First-principles data

Calculations on TiPdAu (I4mm) with PBEsol yield a density of states within about 0.2 eV of the Fermi level of 0.511 states/eV per atom, a mean Fermi velocity of 3.678 10⁵ m/s, a shear modulus (Hill average) of 53.72 GPa, a Young's modulus (Hill average) of 147.0 GPa, an elastic constant C11 of 211.8 GPa and an elastic constant C12 of 193.0 GPa. Calculations on BeSiP$_{2}$ (Pna2$_{1}$, no. 33) with SevenNet-0 (machine-learned potential) yield a lowest optical phonon at the zone centre (negative if imaginary) of 122.0 cm⁻¹. Calculations on CaCoAlSi$_{2}$ (I$\bar{4}$m2, no. 119) with PBEsol yield a calculated band gap of 0.00 eV. With r2SCAN+D4, we obtain for Cd$_{2}$ZnS$_{2}$Te (Imm2, no. 44) a volume of 26.0 Å³/atom.